Within DD-r2SCAN, a pair made of a hydrogen interstitial defect and a hydrogen interstitial defect in monoclinic hafnium oxide in P21/c (lowest-energy configuration for each charge state) (remark: the pair may not be bound; not checked against measurements) is found to have a lowest principal value of the elastic dipole (positive if it expands the crystal) (charge +2, Fermi level at the valence band top) of -4.7 eV, a middle principal value of the elastic dipole (positive if it expands the crystal) (charge +2, Fermi level at the valence band top) of 1.0 eV and a highest principal value of the elastic dipole (positive if it expands the crystal) (charge +2, Fermi level at the valence band top) of 11.7 eV.
Within HSE06 hybrid DFT, a vacancy of C next to a vacancy of C in 3C-SiC in F-43m (in its lowest form at each charge) (remark: not checked against measurements) is found to have a lowest principal value of the elastic dipole (positive if it expands the crystal) (charge +2, Fermi level at the valence band top) of -19.9 eV, a middle principal value of the elastic dipole (positive if it expands the crystal) (charge +2, Fermi level at the valence band top) of -9.0 eV and a highest principal value of the elastic dipole (positive if it expands the crystal) (charge +2, Fermi level at the valence band top) of 17.8 eV.